First-principles data

Nb2TiVO8 (niobium titanium vanadium oxide) (Cm, #8), ε_biax = -2.4% in the (001) plane, all other strains zero by MACE-MPA-0 (machine-learned potential) -> total energy per atom referenced to zero strain 16.67 meV per atom, mean in-plane stress (negative in compression) -8.771 GPa
InTe (indium telluride) (P-6m2, #187), ε_biax = -0.75% in the (0001) plane by PET-OMat-S+D3(BJ) (machine-learned potential) -> total energy per atom referenced to zero strain 0.692 meV per atom, mean in-plane stress (negative in compression) -0.442 GPa